Computed values

formula, theory, result
Im-3m V(111) on P-3m1 SrMg2N2(0001), r²SCAN+rVV10, minimum interfacial distance 1.91 angstrom; interface dipole Δ 1.89 eV
"cubic LaN (100)/cubic GaP (100), lattice match 2", r²SCAN+rVV10, minimum interfacial distance 1.72 angstrom; interface dipole Δ -3.88 eV
cubic LuMg (100)/rhombohedral Ga2O3 (01-12), r²SCAN+rVV10, minimum interfacial distance 2.12 angstrom; interface dipole Δ -0.392 eV
3C-Ag (110)/orthorhombic La4O4Se3 (110), r²SCAN+rVV10, minimum interfacial distance 2.16 angstrom; interface dipole Δ 0.450 eV
"3C-Ag (110)/tetragonal CuAlSe2 (110), lattice match 3", r²SCAN+rVV10, minimum interfacial distance 2.58 angstrom; interface dipole Δ -0.608 eV
hexagonal YSi2 (11-20)/orthorhombic Ag3PSe4 (010), r²SCAN+rVV10, minimum interfacial distance 2.56 angstrom; interface dipole Δ -1.30 eV
cubic CoSi (100)/cubic Ge (100), r²SCAN+rVV10, minimum interfacial distance 2.27 angstrom; interface dipole Δ 0.124 eV
monoclinic MoO2 (010)/α-Li2O (111), r²SCAN+rVV10, minimum interfacial distance 2.03 angstrom; interface dipole Δ 2.05 eV
tetragonal CuMnAs (110)/hexagonal Ti2GaC (0001), r²SCAN+rVV10, minimum interfacial distance 2.56 angstrom
"tetragonal NbAs (101)/orthorhombic SrGa2Te4 (110), lattice match 2", r²SCAN+rVV10, minimum interfacial distance 2.75 angstrom; interface dipole Δ -0.933 eV
hexagonal NbSe2 (0001)/K2NiF4-type Ba2ZrS4 (001), r²SCAN+rVV10, minimum interfacial distance 3.22 angstrom; interface dipole Δ 1.29 eV
Pbcn W2C(010) on P2/c InTaO4(010), r²SCAN+rVV10, minimum interfacial distance 2.13 angstrom; interface dipole Δ 0.780 eV
face-centered cubic Pt (110)/cubic ZnSe (110), r²SCAN+rVV10, minimum interfacial distance 2.40 angstrom; interface dipole Δ 0.364 eV
C2/c NdNbO4(22-1) on Fd-3m Si(111), r²SCAN+rVV10, minimum interfacial distance 1.70 angstrom
"Fm-3m Au(111) on Fdd2 Ag2O3(010), fit 2", r²SCAN+rVV10, minimum interfacial distance 2.08 angstrom; interface dipole Δ -1.39 eV
P21/m NbSe3(001) on Pnma Sr2Sn(100), r²SCAN+rVV10, minimum interfacial distance 2.66 angstrom; interface dipole Δ 2.18 eV